DFT results

When Rh₅IrZn₄ (P4/mmm, tetragonal) is calculated with r2SCAN, the N(E_F) with SOC is 0.58 per eV per atom and the cohesive energy per atom with spin-orbit coupling (SOC) is 4.16 eV/atom.
We ran r2SCAN on CaIrPdGe₂ (I4̄m2, tetragonal) and found that its N(E_F) with SOC is 0.54 per eV per atom.
When MoRh₂Pt (Ama2, orthorhombic) is calculated with r2SCAN, the N(E_F) with SOC is 0.86 per eV per atom.
When Ir₂SnSb (Pmc2₁, orthorhombic) is calculated with r2SCAN, the N(E_F) with SOC is 0.22 per eV per atom.
We ran r2SCAN on ZrRuPtZn (F-43m) and found that its N(E_F) with SOC is 0.09 per eV per atom and its cohesive energy per atom with spin-orbit coupling (SOC) is 5.27 eV/atom.
We ran r2SCAN on Fe4Ir2GaSi (P-4m2) and found that its N(E_F) with SOC is 0.51 per eV per atom.
When Pd9AuSb2 (P4/mmm) is calculated with r2SCAN, the N(E_F) with SOC is 0.44 per eV per atom.
When MgPd₆Sn (P4/mmm, tetragonal) is calculated with r2SCAN, the N(E_F) with SOC is 0.73 per eV per atom.
We ran r2SCAN on NpAm₂O₆ (P3̄m1, trigonal) and found that its N(E_F) with SOC is 0.76 per eV per atom.
We ran r2SCAN on Sr6RhPt (P-31c) and found that its N(E_F) with SOC is 0.58 per eV per atom.
We ran r2SCAN on FeRhAu (Cmcm, orthorhombic) and found that its N(E_F) with SOC is 0.47 per eV per atom.
We ran r2SCAN on HfPt₅ (Cmmm, orthorhombic) and found that its N(E_F) with SOC is 0.62 per eV per atom and its cohesive energy per atom with spin-orbit coupling (SOC) is 6.05 eV/atom.